We ran PBEsol on AlN (space group P-6m2) and found that its theoretical density is 3.854 g/cm³, its mean NN distance is 2.073 Å, its lattice constant a is 2.818 Å, its lattice parameter c is 2.569 Å and its shortest Al–X distance (X any atom) is 2.073 Å. Experiment gives AlN (phase not stated) a density of 3.26 g/cm³ (298 K, hexagonal).